First-principles data

A Si-on-Al substitution (SiAl) (site 2 of 2) in rhombohedral Al2 As5 B1 Ga2 (No. 160) (1 out of 8) was studied in HSE06 hybrid DFT, where its calculated largest gap near EF equals 0.902 eV and its calculated gap between the highest occupied and lowest unoccupied levels equals 0.000 eV.
Within HSE06 hybrid DFT, a neutral Sn-on-Zn antisite in CsKZnSn (P21/m) (32-atom cell) is found to have a calculated largest gap near EF of 0.527 eV and a calculated gap between the highest occupied and lowest unoccupied levels of 0.527 eV.
monoclinic Br6 Hg3 Se2 Zr1 (No. 14) was studied in HSE06 hybrid DFT, where its calculated largest gap near EF equals 3.082 eV and its calculated gap between the highest occupied and lowest unoccupied levels equals 3.082 eV.
Within HSE06 hybrid DFT, a neutral Hg-on-Cd antisite (HgCd) (site 4 of 4) in trigonal ordered Mg0.125Cd0.5Hg0.375S (No. 156) (48-atom host supercell) is found to have a calculated largest gap near EF of 1.299 eV and a calculated gap between the highest occupied and lowest unoccupied levels of 1.299 eV.
Within HSE06+D3(BJ), a neutral Ga vacancy (site 1 of 3) in GaS (C2/m) (36-atom cell) is found to have a calculated largest gap near EF of 1.649 eV and a calculated gap between the highest occupied and lowest unoccupied levels of 0.000 eV. Experiment gives undoped GaS (P63/mmc) a band gap of 2.5 eV.
Within r2SCAN meta-GGA, a Ti-on-Y substitution (TiY) (site 1 of 2) in rhombohedral La3 O6 Y1 (No. 148) (1 out of 4) (remark: doubtful: the run may have ended in a false, metastable or unconverged electronic or spin state) is found to have a calculated largest gap near EF of 3.846 eV and a calculated gap between the highest occupied and lowest unoccupied levels of 0.000 eV.
A neutral O vacancy (VO) in rock-salt zinc oxide (No. 225) (32-atom host supercell) was studied in HSE06 hybrid DFT, where its calculated largest gap near EF equals 2.277 eV and its calculated gap between the highest occupied and lowest unoccupied levels equals 2.277 eV. As measured, undoped ZnO (wurtzite, P63mc) has a band gap of 3.44 eV (low temperature).
Within HSE06 hybrid DFT, rhombohedral Al7 As3 Sb4 (No. 160) is found to have a calculated largest gap near EF of 1.138 eV and a calculated gap between the highest occupied and lowest unoccupied levels of 1.138 eV.